Computed values

We ran transition-state theory on rev-vdW-DF2//r²SCAN+rVV10 on the reaction C2F3O2* + H* → CHF3 + CO2* at a full inhibitor layer of CF3COOH (bound by CF3COOH + NH2* → C2O2F3* + NH3; 3.4 per nm²) on amorphous Si3N4 with 4.3 NH2 and 4.3 NH per nm² (1.16 nm² cell) (remark: r2SCAN+rVV10 missed its lab check on layers' densities and losses; its edge-sharing tetrahedra may be unusually reactive; one patch of a glass that a learned potential made; the slab has a lower form) and found that its Arrhenius parameter E_a for the forward rate constant at 250 °C is 2.67 eV, its log10 of the forward rate constant in s⁻¹ at 250 °C is -12.0, its log10 of the backward rate constant (s⁻¹) at 250 °C is -16.1, its k_B T² d ln k_des/dT for the gaseous product at 250 °C is 0.29 eV and its log10(k_des/s⁻¹) of the gaseous product at 250 °C is 12.6. We ran transition-state theory on HSE06-D3(BJ)//r²SCAN+rVV10 on the reaction C4H4N* + H* → pyrrole at a full inhibitor layer of pyrrole (bound by pyrrole + OH* → C4H4N* + H2O; 3.3 per nm²) on a-HfO2 (6.7 OH/nm²) (1.19 nm² cell) (remark: r2SCAN+rVV10 missed its lab check on layers' densities and losses; one patch of a glass that a learned potential made) and found that its Arrhenius parameter E_a for the forward rate constant at 250 °C is 0.49 eV, its log10 of the forward rate constant in s⁻¹ at 250 °C is 8.2, its log10 of the backward rate constant (s⁻¹) at 250 °C is 11.3, its k_B T² d ln k_des/dT for the gaseous product at 250 °C is 0.66 eV and its log10(k_des/s⁻¹) of the gaseous product at 250 °C is 10.4.